Simulation summary

compound; space group; theory; single-crystal elastic constant C33 [GPa]; single-crystal elastic constant C44 [GPa]; single-crystal elastic constant C66 [GPa]
γ-TiAl; P4/mmm; LAK; 196; 120; 43.2